La4PoO4Se (space group P4/mmm), temperature: 300 by Boltzmann equation in PET-MAD (on a structure that the potential relaxed and DFT didn't) => average lattice thermal conductivity at room temperature from the Boltzmann transport equation with a machine-learned potential 7.70 W/mK, lattice contribution to the thermal conductivity at room temperature, maximum over all directions (Boltzmann transport, machine-learnt potential) 10.40 W/mK, phonon thermal conductivity κ_ph in the direction where it is lowest, from the Boltzmann equation with an ML potential at room temperature 2.20 W/mK, ratio of κ_L along the most conductive direction to that along the least conductive at room temperature (Boltzmann transport, ML interatomic potential) 4.70, orientation-averaged phonon thermal conductivity at room temperature excluding phonon-isotope scattering (BTE with MLIP force constants) 7.80 W/mK, phonon ⟨Γ/ω⟩ at room temperature (MLIP, BTE) 1.5 %
barium gallium tin hydride BaGaSnH (space group P3m1) by HSE06 => calculated band-gap energy 0.82 eV
lithium antimonide Li2Sb (space group P-62c) by r2SCAN, from the optical spectrum => free-carrier plasma energy 2.85 eV
Li-Zn-Ga compound Li2ZnGa (space group F-43m) by r2SCAN+rVV10 => intermediate principal plasma energy normalized to the largest 1
cesium molybdenyl iodate (CsMoO3(IO3)) (space group Pna2_1) by r²SCAN => formation energy per atom -1.51 eV/atom
La3Ir2C2Sb (space group Pmmm) by r2SCAN+rVV10 => net magnetic moment μ 0.00 μB/atom
lithium beryllium silicide Li2BeSi (space group P6_3/mmc) by r²SCAN => electron-phonon resistivity at 300 K 26.1 uOhm cm
magnesium aluminum selenide Mg2Al2Se5 (space group P-3m1) by r2SCAN+rVV10 => net magnetic moment μ 0.00 μB/atom
iron aluminum silicide Fe2AlSi (space group Fm-3m) by r²SCAN => formation energy per atom -0.25 eV/atom
scandium titanium carbide ScTi3C4 (space group R-3m) by r²SCAN => mass per unit volume 4.58 g/cm^3, E_coh 6.87 eV/atom, total DOS at the Fermi energy 0.252 per eV per atom
strontium nickel germanide SrNiGe2 (space group Cmcm) by r2SCAN+rVV10 => maximum plasma frequency over all directions 5.44 eV, plasma frequency anisotropy (ω_p,max − ω_p,min) 2.21 eV
titanium telluride Ti3Te4 (space group P6_3/m) by r2SCAN+rVV10 => net magnetic moment μ 0.07 μB/atom
Hg2AsCl (space group P2/m) by r2SCAN+D4 => calculated band-gap energy 0.35 eV
Sc-Mg-Co-Ru compound Sc5MgCoRu (space group Cm) by r²SCAN => Fermi velocity 1.49 10⁵ m/s
Bi2PtTeSe4 (space group P3m1), temperature: 300 by Boltzmann equation in PET-MAD (on a structure that the potential relaxed and DFT didn't) => phonon mean free path at 50% cumulative lattice thermal conductivity at room temperature (BTE, machine-learning potential) 42.8 nm
RhBO3 (space group C2/c) by r²SCAN => mass per unit volume 5.93 g/cm^3, formation energy ΔE_cp relative to the most competing phases 179 meV atom⁻¹, E_coh 5.61 eV/atom